DFT results

PET-MAD-S 1.6 (machine-learned potential) predicts that the (100) surface of Ta3Ge2 in P4/mbm, #127 (film thickness 6.8 Å) has a specific surface energy of 2.35 J/m2.

DFT-r2SCAN predicts that the (11-20) surface of Ta4Al2CN in P-3m1 (7.5 Å film) has a specific surface energy of 2.69 J/m2.